Calculated properties

NbVW [P-3m1, #164] was studied in TPSS (remark: doubtful: it includes the strain energy of another functional's geometry), where its excess enthalpy over a mechanical mixture of P-3m1 V2W and P-3m1 Nb2W equals 29.72 meV atom⁻¹.
Nb3VW2 [P3m1, #156] was studied in RPA@r2SCAN, where its excess enthalpy over a mechanical mixture of P-3m1 V2W and P-3m1 Nb2W equals 28.35 meV atom⁻¹.